DFT results

Sr2TiMnO6 (P4/mmm); PET-OMat-S (machine-learned potential) (remark: not the ground state); lowest ω_opt(Γ) (< 0 if imaginary): -32.43 cm⁻¹
FeSi-type RuSi; PET-OMat-S (machine-learned potential); lowest ω_opt(Γ) (< 0 if imaginary): 131.0 cm⁻¹
HgZnS2 (P3m1), -1.5% [11-20] uniaxial strain; SevenNet-l3i5 (machine-learned potential); lowest ω_opt(Γ) (< 0 if imaginary): 43.10 cm⁻¹
Cu2GaBSi2 (P-6m2); PET-OMAD-S (machine-learned potential); lowest ω_opt(Γ) (< 0 if imaginary): -241.8 cm⁻¹
InGa3Te2Se2 (P3m1); PET-OMat-S+D3(BJ) (machine-learned potential); lowest ω_opt(Γ) (< 0 if imaginary): 21.28 cm⁻¹
AlBN2 (P3m1); PBEsol; lowest ω_opt(Γ) (< 0 if imaginary): 156.5 cm⁻¹
Ti2RuFeO6 (R3); PET-OMat-S (machine-learned potential); lowest ω_opt(Γ) (< 0 if imaginary): 86.88 cm⁻¹
HfSSe (P3m1), +1% equibiaxial strain in (0001); PET-OMAD-S+D3(BJ) (machine-learned potential); lowest ω_opt(Γ) (< 0 if imaginary): 112.8 cm⁻¹
InGaSe2 (P6_3mc); r²SCAN+rVV10; lowest ω_opt(Γ) (< 0 if imaginary): 17.64 cm⁻¹
Pt3Au (Pm-3m); PET-OMat-S (machine-learned potential); lowest ω_opt(Γ) (< 0 if imaginary): 104.1 cm⁻¹
Li2ClF (P4/mmm), +3% uniaxial deformation along [100], cell otherwise fixed; PBE; lowest ω_opt(Γ) (< 0 if imaginary): -258.0 cm⁻¹; average high-frequency dielectric constant: 2.511; polarization-averaged long-wavelength refractive index: 1.585
Ni2SSe (P3m1); PBEsol; lowest ω_opt(Γ) (< 0 if imaginary): 50.14 cm⁻¹
BaCdBiF (P4/nmm); PET-MAD-S 1.6 (machine-learned potential); lowest ω_opt(Γ) (< 0 if imaginary): 39.93 cm⁻¹
BN (P-6m2), +3% biaxial strain in the (0001) plane; optB88-vdW; lowest ω_opt(Γ) (< 0 if imaginary): 62.63 cm⁻¹
Ba2ZrSnO6 (P4/mmm); LDA; lowest ω_opt(Γ) (< 0 if imaginary): 94.40 cm⁻¹
LaGaO3 (Pm-3m), pressurized to 4 GPa; PBEsol; lowest ω_opt(Γ) (< 0 if imaginary): 89.21 cm⁻¹